Calculated properties

PBEsol ΔSCF on r2SCAN+rVV10 geometries gives a Hf atom (in C2H7HfNO; bonded to O and N, and to 3 O of the surface) of the adsorbed product of the step (O)2Hf(NMe2)2* + H2O → (O)2Hf(NMe2)(OH)* + HNMe2 (earlier: Hf(NMe2)4 binds at O-H and loses NMe2 as HNMe2, then the grafted group loses NMe2 as HNMe2 to another O-H) on hydroxylated monoclinic HfO2(-111), with 2.3 terminal OH and 2.3 bridging OH per nm² (coverage 0.76 per nm²) (remark: not checked against measurements; the product may have lower forms; less sure for a transition metal in a compound) a change in hafnium 4f7/2 binding energy from Hf bound to 4 N in tetrakis(dimethylamino)hafnium gas of 0.71 eV.